PBEsol on HSE06 geometries run on SiO₂ on (1-100)-oriented SiC (4H polytype), C vacancy (charge -2; 3.7 Å into the 4H-SiC from the interface; nearest its centre are Si at 1.3 Å, Si at 1.8 Å and Si at 1.9 Å) in a stack (remark: atoms' shifts narrowly missed their lab check; one small model of the interface) finished: initial-state Si 2p binding energy shift due to the defect, for a single atom 1.3 Å from the defect centre = -0.81 eV, initial-state Si 2p binding energy shift due to the defect, for a single atom 1.8 Å from the defect centre = -1.24 eV, initial-state Si 2p BE shift due to the defect for the atom with the lower of 2 distinct values 1.9 Å from its center = -1.48 eV, initial-state contribution to the defect-induced Si 2p binding-energy shift ΔEB of an individual atom 1.9 Å from the defect center (algebraically higher of 2 distinct shifts at that distance) = -1.29 eV, initial-state ΔBE(C 1s) due to the defect (avg. of 2 atoms, lower ΔBE of 2 site types 3.0 Å from defect center) = -0.97 eV, average initial-state C 1s BE shift due to the defect for the 2 atoms in the higher-valued of 2 groups 3.0 Å from its center = -0.54 eV